LAK on r2SCAN geometries run on a-InGaZnO4 cooled at a rate of 270 × 10¹² K/s, O atom (neighbours Ga at 1.88 Å (which has 4 O), Zn at 1.98 Å (3 O), Zn at 2.04 Å (4 O), In at 2.37 Å (5 O); 3.19 Å from the defect) at an O vacancy (charge +1; the missing O was bonded to 1 In and 2 Zn; nearest metals Zn at 1.9 Å, Zn at 2.0 Å, In at 2.7 Å, Ga at 3.6 Å and Zn at 3.6 Å) (remark: not checked against measurements; a learned potential made the glass; this form is never the stable one in HSE06) finished: oxygen-17 isotropic hyperfine coupling (HFC) = -50.4 MHz, ¹⁷O hyperfine coupling A_xx (smallest-magnitude principal value) = -41.0 MHz, intermediate-magnitude principal value of the ¹⁷O hyperfine tensor = -41.4 MHz, oxygen-17 principal hyperfine parameter A of largest magnitude = -68.9 MHz